Computed values

* PdNiSb (F-43m): DFT-HSE06 density of states within about 0.2 eV of the Fermi level 0.466 states/eV per atom, mean Fermi velocity 9.352 10⁵ m/s